LiNi2P2 (I4/mmm), r2SCAN structure by PBEsol -> ρλ along the a axis at constant λ 10.9 ×10⁻¹⁶ Ω m², (ρ₀λ)_c, constant mean free path 11.7 ×10⁻¹⁶ Ω m², ρλ (constant λ, from direction-averaged σ) 11.2 ×10⁻¹⁶ Ω m²
α-Ta2C (P-3m1), r2SCAN structure by r2SCAN -> ρλ along the a axis at constant λ 23.5 ×10⁻¹⁶ Ω m², (ρ₀λ)_c, constant mean free path 19.6 ×10⁻¹⁶ Ω m², ρλ (constant λ, from direction-averaged σ) 22.0 ×10⁻¹⁶ Ω m²
CuHf2Ge4 (Cmcm), r2SCAN-relaxed structure, c < a < b by PBEsol -> ρλ along the a axis at constant λ 17.1 ×10⁻¹⁶ Ω m², ρ₀λ product along b (constant mean free path approximation) 46.4 ×10⁻¹⁶ Ω m², (ρ₀λ)_c, constant mean free path 19.2 ×10⁻¹⁶ Ω m², ρλ (constant λ, from direction-averaged σ) 22.7 ×10⁻¹⁶ Ω m²
AgPt5P (P4/mmm), r²SCAN geometry by r2SCAN with spin–orbit coupling (remark: the lattice has imaginary phonons at 295 K in one or more functionals) -> ρλ along the a axis at constant λ 10.5 ×10⁻¹⁶ Ω m², (ρ₀λ)_c, constant mean free path 11.3 ×10⁻¹⁶ Ω m², ρλ (constant λ, from direction-averaged σ) 10.8 ×10⁻¹⁶ Ω m²